DFT results

According to r²SCAN ΔSCF on r²SCAN+rVV10 geometries, a surface Hf atom (bonded to 5 O and F, and to N of the adsorbate; 3.4 Å below the adsorbate-free surface's top heavy atom) beside intact adsorbed trisilylamine on a-HfO2 (6.7 F/nm²) (surface concentration Γ = 0.84 nm⁻²) (remark: its lab check passed, but had no case like this; one small patch, and a learned potential made the glass; the surface is metastable, as it has a lower form; less sure for a transition metal in a compound) has a Hf 4f7/2 binding energy shift relative to the substrate peak of 0.51 eV, an initial-state contribution to the substrate-referenced hafnium 4f7/2 binding-energy shift of 0.47 eV and a screening component of the substrate-referenced hafnium 4f7/2 binding-energy shift of 0.04 eV.

At the PBEsol ΔSCF on r²SCAN+rVV10 geometries level, a Hf atom (bonded to 4 Br, and to 2 O of the surface) of intact adsorbed HfBr4 on hydroxylated (-111) face of monoclinic-phase ZrO2 bearing 4.5 bridging OH groups per square nanometer (surface concentration Γ = 0.75 nm⁻²) (remark: not checked against measurements; a bond of the surface opens; less sure for a transition metal in a compound) shows a Hf 4f7/2 binding energy shift relative to Hf bonded to 4 Br in gas-phase HfBr4 of -2.31 eV.

At the r²SCAN ΔSCF on r²SCAN+rVV10 geometries level, a Hf atom (in Cl3Hf; bonded to 3 Cl, and to 2 S of the surface) of the adsorbed product of the step S-H* + HfCl4 → S-HfCl3* + HCl on Ge(100)-(2×1), with one SH and one H on each dimer, and every SH on the same side of the row (coverage 0.78 per nm²) (remark: not checked against measurements; the product may have lower forms; less sure, as electrons probably drifted into a level that the hole pulls down; less sure for a transition metal in a compound) shows a Hf 4f7/2 binding energy shift relative to Hf bonded to 4 Cl in gas-phase HfCl4 of -2.52 eV and a Hf 4f7/2 BE shift due to final-state effects, referenced to Hf with 4 bonded Cl neighbors in HfCl4 vapor of -2.00 eV.